Calculated properties

LAK predicts that L12 Al₃Lu (space group Pm-3m, No. 221) (remark: not checked against measurements) has a product ρλ of resistivity and mean free path (constant mean free path) of 13.3 ×10⁻¹⁶ Ω m².
r²SCAN on r²SCAN+rVV10 geometries gives the reaction Si-N + H2S → Si-SH + H-N of one molecule with one Si-N bond in Si₃N₄ glass (site-averaged over 3 representative bonds) (remark: barely checked against measurements; a learned potential made the glass; probably about 0.2 eV too low, to judge by coupled cluster on molecules; many such bonds gave no path; at some sites the attacked bond doesn't fully break; at some sites the search may have missed a lower form; at some sites a higher saddle may lie on the way) a transition-state energy (relative to the free gas and the empty glass) of 5.16 eV.
rev-vdW-DF2 predicts that the decomposition CH₃CH₂C* → CH₃CHC* + H* over Ni-terminated δ-Ni₂Si(100), indexed with b < a < c (remark: this method missed its lab check) has an activation barrier from the adsorbed reactant of 0.38 eV.
r²SCAN + T-matrix and Boltzmann transport predicts that an In substitutional in C (space group Fd-3m, No. 227) (defect conc. 1E20/cm3, q = +1, 2 unpaired e⁻, excl. free-carrier scattering) (remark: this method missed its lab check on dopants that give free carriers; leaves out scattering by the defect's spin or reorientation; rough, as its spin state depends on the k-points) has a lattice thermal conductivity at 300 K (with only the defect's mass change) of 530 W/(m K) and a lattice thermal conductivity at 300 K (with only the defect's force-constant change) of 489 W/(m K).
PBE0-D3(BJ)//ωB97X-D3(BJ) gives the gas-phase dissociation VCp2 → VCp + Cp (remark: not checked against measurements) a bond dissociation energy at 0 K of 4.96 eV.
HSE06 on r²SCAN+rVV10 geometries gives an antipolar Pbca Hf₀.₅Zr₀.₅O₂ (100) slab in vacuum (6 cation layers) (cations ordered in alternating Hf and Zr planes, 3 H₂O added to each face of the 27 Å² surface cell, Miller indices for a 10.0 × 5.2 × 5.1 Å cell) (remark: not checked against measurements; some molecules are loosely bound and turn easily; sensitive to the arrangement of H; the k-mesh can miss a band edge) an ionisation energy (face with the higher vacuum level) of 8.71 eV, an ionisation energy (face with the lower vacuum level) of 7.31 eV, an electron affinity (face with the higher vacuum level) of 2.95 eV, an electron affinity (face with the lower vacuum level) of 1.55 eV and a calculated band gap (counting any surface states) of 5.8 eV.
RPBE ΔSCF on r²SCAN+rVV10 geometries predicts that a Cl atom (bonded to Si and Co of the surface) of reacted SiH2Cl2 (split into ClH2Si (on Co and Si) and Cl (on Co and Si)) on bare CoSi₂(111) slab whose topmost trilayer is Si–Co–Si (0.91 nm⁻² coverage) (remark: its lab check passed, but had no case like this; other products may be lower) has a core-level Cl 2p3/2 binding energy (from the Fermi level, calibrated to one measured line) of 198.81 eV.
LAK on r²SCAN geometries predicts that a Ga atom (bonded to 5 O; to 4 O without the defect; 3.82 Å from the defect) at interstitial H (charge -1; as a hydroxyl; nearest metals Ga at 2.4 Å, In at 2.5 Å, In at 2.8 Å, Ga at 2.9 Å and Ga at 3.0 Å) in non-crystalline In-Ga oxide of metal composition In:Ga = 1:2 (remark: such values missed their lab check; a learned potential made the glass; it may ionize in a larger cell; metals trap two of the electrons, and in HSE06 such forms are almost never as stable as charge +1) has a quadrupole coupling C_Q of ⁷¹Ga of -25.1 MHz.
one-shot HSE06 on r²SCAN+rVV10 orbitals and geometries gives a free-standing (110) slab of nonpolar orthorhombic (Pbcn) HfO₂ with 4 cation layers (indexed with a = 4.9 Å, b = 5.7 Å, c = 5.2 Å, coverage of 3 H₂O per 39 Å² on each surface) (remark: not checked against measurements; some molecules are loosely bound and turn easily; sensitive to the arrangement of H; the k-mesh can miss a band edge) an electron affinity (from the bulk band edge, mean of both faces) of 1.60 eV.
transition-state theory on HSE06-D3(BJ)//r²SCAN+rVV10 with a ωB97M-V cluster correction gives the reaction O-H* + SiHCl3 → O-SiCl3* + H2 (first ligand exchange) on a-SiO₂ slab with a surface OH concentration of 4.1 per nm² (periodic cell with a 1.45 nm² cross section) (remark: r2SCAN+rVV10 missed its lab check on barriers; one patch of a glass that a learned potential made) a log10 of the rate of crossing the barrier in s⁻¹ (from the gas at 1 Torr, per free site, 100 °C) of -8.7, a log10 of the rate of crossing the barrier in s⁻¹ (from the gas at 1 Torr, per free site, 200 °C) of -6.7, a log10 of the rate of crossing the barrier in s⁻¹ (from the gas at 1 Torr, per free site, 300 °C) of -5.5, a log10 of the rate of crossing the barrier in s⁻¹ (from the gas at 1 Torr, per free site, 400 °C) of -4.5, a log10 of the rate constant of crossing the barrier in s⁻¹ (from the adsorbed state, 100 °C) of -6.9 and a log10 of the rate constant of crossing the barrier in s⁻¹ (from the adsorbed state, 200 °C) of -3.1.
GGA-PBEsol predicts that CuBe (space group Pm-3m) (remark: not checked against measurements) has a product ρλ of resistivity and mean free path (constant mean free path) of 6.32 ×10⁻¹⁶ Ω m².
r²SCAN+rVV10 gives tetragonal (P42/nmc) HfO2 with Sn on 25% of the cation sites (stress-free, one quasi-random Hf24Sn8O64 cell) (remark: not checked against measurements; the tetragonal cell is distorted, and is tetragonal only on average) a Hill bulk modulus of 176 GPa and a Hill shear modulus of 48 GPa.
r²SCAN-D4//ωB97X-D3(BJ) predicts that the gas-phase DEA reaction ZrClBr₂ + e⁻ → ZrClBr + Br⁻ (remark: not checked against measurements) has a thermochemical threshold energy at 0 K of 1.31 eV.
PBEsol ΔSCF on r²SCAN+rVV10 geometries gives a surface Ge atom (bonded to 3 Ge, and to Hf of the adsorbate; 0.3 Å below the adsorbate-free surface's top heavy atom) beside the adsorbed product of the step Hf(NMe2)4 → Hf(NMe2)3* + NMe2* on Ge(100)-p(2×2) (clean, buckled dimers) (0.78 nm⁻² coverage) (remark: its lab check passed, but had no case like this; a 3p hole stands in for the 3d one; the product may have lower forms) a core-level Ge 3d5/2 binding energy (from the vacuum level of the adsorbate-free surface, calibrated to one measured line) of 33.50 eV and a core-level Ge 3d5/2 binding-energy shift (relative to the substrate's own line) of -0.33 eV.
r²SCAN + Kubo-Greenwood on PBEsol geometries gives O randomly substituted for N in titanium nitride (TiN) (space group Fm-3m, No. 225) (N-site fraction 6%, overall site fraction 2.9/100, no phonons, direction-averaged) (remark: not checked against measurements) a residual resistivity of 14.1 μΩ cm and a residual resistivity per defect concentration of 4.9 μΩ cm per % of sites.
HSE06 (partly with r²SCAN force constants) + T-matrix and Boltzmann transport predicts that V_O in wurtzite ZnO (uncharged defects, concentration 1×10^20 cm^-3) (remark: the same calculation in r2SCAN missed its lab check; the longest shear waves are probably too slow; a lower structure may have been missed; this charge state may not be the stable one) has a mean phonon-defect scattering rate (0.5 THz) of 0.027 ns⁻¹ and a mean phonon-defect scattering rate (1 THz) of 0.32 ns⁻¹.
PBE0-D3(BJ)//ωB97X-D3(BJ) predicts that OH⁻ formation from gaseous Se(OH)₂ by electron-induced ion-pair dissociation, leaving Se(OH)⁺ (remark: not checked against measurements) has a thermochemical threshold energy at 0 K of 10.32 eV.
optB88-vdW//rev-vdW-DF2 gives the W(C₂H₅)F₂* fragmentation step giving WF₂* + C₂H₅* on an W(110) slab (remark: this method puts whole depositions too far uphill) a reaction energy (each species adsorbed separately) of -0.27 eV.
HSE06 on r²SCAN geometries gives an O atom (neighbours Ga at 1.84 Å (which has 4 O), Ga at 1.91 Å (4 O), Zn at 2.15 Å (4 O); 1.6 Å from the defect) at an O vacancy (charge +1; the missing O was bonded to 3 Ga; nearest metals Ga at 1.6 Å, Ga at 2.0 Å, Ga at 2.1 Å, Zn at 3.1 Å and Ga at 3.1 Å) in amorphous Ga-Zn oxide (Ga:Zn = 5:1) (remark: not checked against measurements; a learned potential made the glass; this form is never the stable one in HSE06) an isotropic ¹⁷O hyperfine coupling of -52.2 MHz, a principal ¹⁷O hyperfine value (smallest in size) of -42.5 MHz, a principal ¹⁷O hyperfine value (middle in size) of -42.9 MHz and a principal ¹⁷O hyperfine value (largest in size) of -71.2 MHz.
HSE06+D3(BJ) gives an O vacancy near the interface of amorphous SiO2 on monolayer MoS2 (2.5 Å into the amorphous SiO2 from interface 1, total charge 0, reaction: Si-Si + H2 → Si-H + H-Si) (remark: one path at one site in one model; an end point may not be fully relaxed; not checked against measurements) a forward barrier of 1.94 eV, a reverse barrier of 3.51 eV and a reaction energy (final less initial state) of -1.56 eV.
GGA-PBEsol predicts that Sn-doped orthorhombic Pbcn Hf₀.₅Zr₀.₅O₂ with 12.5% of cation sites doped (fully relaxed Hf₁₄Zr₁₄Sn₄O₆₄ supercell, one special quasi-random structure) (remark: not checked against measurements) has a shortest edge of the pseudocubic cell of 4.934 Å, a middle edge of the pseudocubic cell of 5.196 Å and a longest edge of the pseudocubic cell of 5.690 Å.
r²SCAN gives the 11 O atoms (those within 4 Å of the defect) at an O vacancy (charge +2; the missing O was bonded to 1 Ga and 3 Zn; nearest metals Zn at 1.8 Å, Zn at 2.3 Å, Zn at 2.3 Å, Ga at 2.3 Å and Ga at 3.2 Å) in amorphous In-Ga-Zn-O (In:Ga:Zn = 1:1:4) (remark: not checked against measurements; a learned potential made the glass; includes a lasting rearrangement of the glass; without the cell's charged background, about 0.2 eV higher per unit of positive charge) a mean initial-state O 1s binding-energy shift (relative to the same atoms without the defect) of 0.00 eV.
HSE06-D3(BJ)//r²SCAN+rVV10 predicts that the reaction Si-H* + Hf(NMe2)4 → Si-NMe2* + HfH(NMe2)3 (Hf(NMe2)4 = tetrakis(dimethylamido)hafnium) at a full inhibitor layer of butylphosphonic acid (bound by BuPO3H2 + H* → PC4H10O3* + H2; 5.1 per nm²), less one molecule per cell, on Si(100)-(2×1):H with one H per dimer atom (lateral cell area: 1.18 nm²) (remark: not checked against measurements; a structure isn't fully relaxed; a surface atom is drawn up, over an unknown barrier; from a constrained structure, not a true saddle; other bonds change too) has a transition-state energy (relative to the separated reactants) of 4.13 eV and an activation barrier (from the adsorbed state) of 4.83 eV.
r²SCAN predicts that a Ga atom (bonded to 4 O; 3.84 Å from the defect) at an O vacancy holding one H (charge -1; as H on metal; the missing O was bonded to 1 Ga and 2 Zn; nearest metals Zn at 1.6 Å, Zn at 1.9 Å, Ga at 2.0 Å, Zn at 2.9 Å and Ga at 3.3 Å) in amorphous In-Ga-Zn-O (In:Ga:Zn = 1:1:2) (remark: such values missed their lab check; a learned potential made the glass; it may ionize in a larger cell; metals trap two of the electrons, and in HSE06 such forms are almost never as stable as charge +1; the sign means little, as η is near 1) has a quadrupole coupling C_Q of ⁷¹Ga of 22.0 MHz and a field-gradient asymmetry η of 0.94.